Computed values

Calculations on a (110)-oriented surface of cubic cesium hexachlororuthenate(IV) [Fm-3m] (10.7 Å film) with HSE06 yield a valence band maximum below the vacuum level of 6.9 eV.
Calculations on an ultrathin sheet of monoclinic MnSn2O2Cl2 [C2/m] (2 layers) with HSE06 (remark: not the ground state) yield a valence band maximum below the vacuum level of 6.1 eV.
Calculations on monoclinic La2MnNiO6 (010) [P2_1/c] (10.8 Å film) with r²SCAN yield a valence band maximum below the vacuum level of 5.4 eV.
Calculations on an ultrathin sheet of WMo2Se6 with WC yield a valence band maximum below the vacuum level of 5.3 eV.
With HSE06+D3, we obtain for an ultrathin sheet of rhombohedral boron monoselenide [R3m] (2 layers) a valence band maximum below the vacuum level of 6.0 eV.
With r²SCAN, we obtain for trigonal NaIrS2 (10-10) [P-3m1] (6.3 Å film) a valence band maximum below the vacuum level of 5.1 eV.
Calculations on hexagonal YCuSi (11-20) [P6_3/mmc] (4.1 Å film) with LDA yield a valence band maximum below the vacuum level of 4.1 eV.
With r²SCAN+D3(BJ), we obtain for monoclinic RbBS3 (001) [P2_1/c] (8.4 Å film) a valence band maximum below the vacuum level of 4.9 eV.
With GGA-PBEsol, we obtain for orthorhombic Ag3AsSe4 (100) [Pmn2_1] (8.0 Å film) a valence band maximum below the vacuum level of 5.0 eV.
With HSE06, we obtain for the (100) surface of Ge5Si [C2/m] (11.9 Å film, hydrogen-capped) a valence band maximum below the vacuum level of 4.6 eV.
Calculations on monoclinic RbAgO2 (100) [C2/c] (16.3 Å film) with r²SCAN+D3(BJ) yield a valence band maximum below the vacuum level of 5.3 eV.
With GGA-PBEsol, we obtain for a (10-10) slab of LiLaAg2P2 (about 15 Å thick (on the ordered crystal's own axes), with Au for the outermost Ag) a valence band maximum below the vacuum level of 3.5 eV.